First-principles data

formula & case & theory & remark & energy change on moving the solute from its most stable bulk Ir site to the most stable segregation site (negative if bound) [eV] \\
\hline
S at the Σ11 (113)[1-10] symmetric tilt grain boundary in fcc Ir & 1.17 solute atoms per nm² & DFT (PBEsol) & the same calculation in r2SCAN missed its lab check & -0.88 \\